Calculations on acetylacetone (enol) adsorbed on bare Ir(111) (associative (non-dissociative) adsorption at 0.98 nm⁻²) with vdW-DF2 yield a min. d(O–Ir), adsorbate O to surface Ir of 2.12 angstrom.